* Al3As2InSb2 [R3m]: DFT-r2SCAN average volume per atom 27.4 A^3/atom
* Zr-Ta-Pt-Pd compound Zr3TaPt4Pd8 [I4/mmm]: DFT-PBEsol average volume per atom 15.6 A^3/atom